First-principles data

| Crystal | Space group | Method | Remark | Magnetic moment [μB per atom] |
|---|---|---|---|---|
| trigonal CaGdAu₂Ge₂ | P3m1 | DFT (r2SCAN) | - | 0.00 |
| rhombohedral SrTi₂O₂ | R-3m | DFT (r2SCAN) | - | 0.00 |
| cubic Ba₂NiTcO₆ | Fm-3m | hybrid DFT (HSE06) | - | 0.00 |
| CoMn2HF5 | P2/m | r2SCAN+U | the magnetic order is undecided | 0.78 |